Simulation summary

Calculations on P at the (10-11)[1-210] symmetric tilt grain boundary in hcp Ru (substituting for Ru, 2.53 solute atoms per nm²) with PBEsol + Landauer transport (remark: the same calculation in r2SCAN missed its lab check on pure metals' clean boundaries; may not be converged) yield a specific resistance added to the clean boundary's of 0.257 fΩ m², a specific resistance of 0.540 fΩ m², a mean electron reflection probability of 46.6 % and a Landauer conductance per area of 0.8624 ×10¹⁵ S/m². With LAK + Landauer transport, we obtain for a symmetric Σ5 [001] tilt grain boundary on the (310) plane of CsCl-type RuAl containing Ta in place of Ru (solute concentration per unit boundary area: 1.18 nm⁻²) (remark: the same calculation in r2SCAN missed its lab check on pure metals' clean boundaries; may not be converged) a specific resistance added to the clean boundary's of 0.1 fΩ m², a specific resistance of 2.67 fΩ m², a mean electron reflection probability of 77.6 % and a Landauer conductance per area of 0.2909 ×10¹⁵ S/m². With LAK + Landauer transport, we obtain for N at the Σ5 (001) twist grain boundary in bcc Mo (interstitial, 2.01 solute atoms per nm²) (remark: the same calculation in r2SCAN missed its lab check on pure metals' clean boundaries; may not be converged) a specific resistance added to the clean boundary's of 0.26 fΩ m², a specific resistance of 1.45 fΩ m², a mean electron reflection probability of 63.4 % and a Landauer conductance per area of 0.4378 ×10¹⁵ S/m². Calculations on interstitial N at the asymmetric 52.2° grain boundary (3 -4 0)/(2 -11 10) (Σ75) in fcc Cu (site ranked 2 of 90 from the most stable by a learned potential, 1.04 solute atoms per nm²) with PBEsol + Landauer transport (remark: the same calculation in r2SCAN missed its lab check on pure metals' clean boundaries; may depend on the cell's size) yield a specific resistance added to the clean boundary's of 0.106 fΩ m², a specific resistance of 0.301 fΩ m², a mean electron reflection probability of 26.0 % and a Landauer conductance per area of 0.8649 ×10¹⁵ S/m². With PBEsol + Landauer transport, we obtain for B at the Σ3 (111)[1-10] symmetric tilt grain boundary in bcc W (interstitial, 2.87 solute atoms per nm²) (remark: the same calculation in r2SCAN missed its lab check on pure metals' clean boundaries; may not be converged) a specific resistance added to the clean boundary's of -0.1 fΩ m², a specific resistance of 1.31 fΩ m², a mean electron reflection probability of 54.9 % and a Landauer conductance per area of 0.4192 ×10¹⁵ S/m². Calculations on the fcc Rh Σ5(001) twist GB with Mn solute (Rh-site substitution, solute areal density 1.38 nm⁻²) with PBEsol + Landauer transport (remark: the same calculation in r2SCAN missed its lab check on pure metals' clean boundaries; what a magnetic solute adds depends strongly on the functional; may not be converged) yield a specific resistance added to the clean boundary's of 0.035 fΩ m², a specific resistance of 0.456 fΩ m², a mean electron reflection probability of 51.9 % and a Landauer conductance per area of 1.138 ×10¹⁵ S/m². With PBEsol + Landauer transport, we obtain for C in an interstitial site of the Σ3 (111)[1-10] symmetric tilt boundary of CsCl-type NiAl (solute concentration per unit boundary area: 1.76 nm⁻²) (remark: the same calculation in r2SCAN missed its lab check on pure metals' clean boundaries; may not be converged) a specific resistance added to the clean boundary's of 0.235 fΩ m², a specific resistance of 0.914 fΩ m², a mean electron reflection probability of 49.8 % and a Landauer conductance per area of 0.5444 ×10¹⁵ S/m². Calculations on interstitial O at the asymmetric 52.2° grain boundary (3 -4 0)/(2 -11 10) (Σ75) in fcc Ir (site ranked 1 of 132 from the most stable by a learned potential, 0.9 solute atoms per nm²) with r²SCAN + Landauer transport (remark: this method missed its lab check on pure metals' clean boundaries) yield a specific resistance added to the clean boundary's of 0.023 fΩ m², a specific resistance of 0.610 fΩ m², a mean electron reflection probability (incident from the (3 -4 0) grain) of 55.6 %, a mean electron reflection probability (incident from the (2 -11 10) grain) of 54.9 % and a Landauer conductance per area of 0.9056 ×10¹⁵ S/m².